Within r2SCAN, PtSrLi (No. 62) is found to have a spectrally averaged (700–1350 nm) volume-normalised absorption of a small nanosphere in water of 12.3 μm² per μm³ and a spectrally averaged (400–700 nm) volume-normalised absorption of a small nanosphere in water of 22.3 μm² per μm³.
Within r2SCAN, Pt₂Rb (No. 227) is found to have a spectrally averaged (700–1350 nm) volume-normalised absorption of a small nanosphere in water of 7.8 μm² per μm³ and a spectrally averaged (400–700 nm) volume-normalised absorption of a small nanosphere in water of 21.2 μm² per μm³.
Within r²SCAN+rVV10, CoYC (No. 131) is found to have a spectrally averaged (700–1350 nm) volume-normalised absorption of a small nanosphere in water of 5.1 μm² per μm³ and a spectrally averaged (400–700 nm) volume-normalised absorption of a small nanosphere in water of 16.5 μm² per μm³.